First-principles data

* Co 2-atom cluster on α-cristobalite SiO₂(101) with 4.9 F per square nanometre, most favorable stacked or standing-up configuration: r2SCAN+rVV10 shortest Co-Co bond length in the cluster 2.16 Å, shortest distance to a surface O atom 2.20 Å, net atomic charge summed over the cluster, Bader method 0.11 e, ms of the cluster (Hirshfeld, net) 4.0 μB, binding energy of the cluster to the surface, relative to the free cluster in the same frozen geometry (positive if bound) 0.55 eV
* a 4-atom Co cluster on bare MgO(100), lowest flat-lying form: r2SCAN+rVV10 (remark: the flat form isn't level) shortest Co-Co bond length in the cluster 2.23 Å, shortest distance to a surface O atom 2.01 Å, net atomic charge summed over the cluster, Bader method -0.25 e, ms of the cluster (Hirshfeld, net) 9.6 μB, binding energy of the cluster to the surface, relative to the free cluster in the same frozen geometry (positive if bound) 3.03 eV
* Co_5 cluster on the clean TaC(100) surface, most favorable stacked or standing-up configuration: r2SCAN+rVV10 shortest Co-Co bond length in the cluster 2.33 Å, shortest distance to a surface C atom 1.88 Å, net atomic charge summed over the cluster, Bader method 0.01 e, ms of the cluster (Hirshfeld, net) 10.0 μB, binding energy of the cluster to the surface, relative to the free cluster in the same frozen geometry (positive if bound) 10.06 eV
* cobalt cluster containing 6 atoms, supported on platinum(111), most favorable stacked or standing-up configuration: r2SCAN+rVV10 (remark: includes a change of the slab's own moment) shortest Co-Co bond length in the cluster 2.19 Å, shortest distance to a surface Pt atom 2.48 Å, net atomic charge summed over the cluster, Bader method 1.88 e, ms of the cluster (Hirshfeld, net) 13.4 μB, binding energy of the cluster to the surface, relative to the free cluster in the same frozen geometry (positive if bound) 13.25 eV
* 4-atom Co cluster on single-layer hexagonal BN, minimum-energy surface-parallel geometry: r2SCAN+rVV10 shortest Co-Co bond length in the cluster 2.26 Å, shortest distance to a surface N atom 2.09 Å, net atomic charge summed over the cluster, Bader method 0.46 e, ms of the cluster (Hirshfeld, net) 8.1 μB, binding energy of the cluster to the surface, relative to the free cluster in the same frozen geometry (positive if bound) 0.73 eV
* a 3-atom Co cluster on bare β-Mo2N(001), lowest flat-lying form: PBEsol (remark: its magnetic state differs between methods) shortest Co-Co bond length in the cluster 2.41 Å, shortest distance to a surface N atom 1.74 Å, net atomic charge summed over the cluster, Bader method -0.82 e, ms of the cluster (Hirshfeld, net) 1.5 μB, binding energy of the cluster to the surface, relative to the free cluster in the same frozen geometry (positive if bound) 10.08 eV
* a 3-atom Co cluster on Si(100)-(2×1), with one NH2 and one H on each dimer, and every NH2 on the same side of the row, lowest form found, including any reaction with the surface: r2SCAN+rVV10 (remark: may include a change of the surface itself; an atom lies within the surface; it reacts with the surface, and a lower structure may well be missing) shortest Co-Co bond length in the cluster 2.67 Å, shortest distance to a surface N atom 2.08 Å, net atomic charge summed over the cluster, Bader method -0.61 e, ms of the cluster (Hirshfeld, net) 2.8 μB, binding energy of the cluster to the surface, relative to the free cluster in the same frozen geometry (positive if bound) 8.54 eV
* Co_6 cluster on the clean TiC(100) surface, minimum-energy surface-parallel geometry: r2SCAN+rVV10 shortest Co-Co bond length in the cluster 2.22 Å, shortest distance to a surface C atom 1.87 Å, net atomic charge summed over the cluster, Bader method 0.62 e, ms of the cluster (Hirshfeld, net) 11.8 μB, binding energy of the cluster to the surface, relative to the free cluster in the same frozen geometry (positive if bound) 12.69 eV
* supported Co_3 cluster on a (2×1)-reconstructed Si₀.₅Ge₀.₅(100) slab with fully H-capped dimers (one H on each of the two atoms), putative ground state, reactive adsorption included: r2SCAN+rVV10 (remark: an atom lies within the surface; it reacts with the surface, and a lower structure may well be missing; its magnetic state differs between methods) shortest Co-Co bond length in the cluster 2.34 Å, shortest distance to a surface H atom 1.64 Å, net atomic charge summed over the cluster, Bader method 0.18 e, ms of the cluster (Hirshfeld, net) 4.5 μB, binding energy of the cluster to the surface, relative to the free cluster in the same frozen geometry (positive if bound) 7.36 eV
* a 4-atom Co cluster on monolayer MoSe2, lowest flat-lying form: r2SCAN+rVV10 shortest Co-Co bond length in the cluster 2.26 Å, shortest distance to a surface Se atom 2.31 Å, net atomic charge summed over the cluster, Bader method 0.64 e, ms of the cluster (Hirshfeld, net) 8.1 μB, binding energy of the cluster to the surface, relative to the free cluster in the same frozen geometry (positive if bound) 2.69 eV
* cobalt cluster containing 4 atoms, supported on silver(111), most favorable stacked or standing-up configuration: r2SCAN+rVV10 shortest Co-Co bond length in the cluster 2.27 Å, shortest distance to a surface Ag atom 2.60 Å, net atomic charge summed over the cluster, Bader method 0.48 e, ms of the cluster (Hirshfeld, net) 8.5 μB, binding energy of the cluster to the surface, relative to the free cluster in the same frozen geometry (positive if bound) 5.39 eV
* Co_4 cluster on the clean GaN(101̄0) surface, minimum-energy surface-parallel geometry: r2SCAN+rVV10 (remark: the flat form isn't level) shortest Co-Co bond length in the cluster 2.26 Å, shortest distance to a surface N atom 1.94 Å, net atomic charge summed over the cluster, Bader method 0.96 e, ms of the cluster (Hirshfeld, net) 7.9 μB, binding energy of the cluster to the surface, relative to the free cluster in the same frozen geometry (positive if bound) 7.45 eV